r²SCAN run on Li2O (P4_2/mnm) finished: distance to the convex hull = 73 meV atom⁻¹, E_coh per atom = 3.91 eV atom⁻¹, theoretical density = 1.77 g/cm³; vs measured: Li2O (Fm-3m): density = 2 g/cm³ (293 K); Li2O (cubic, Fm-3m): cohesive energy = 4.04 eV per atom (atomization enthalpy at 298 K, thermochemical cycle)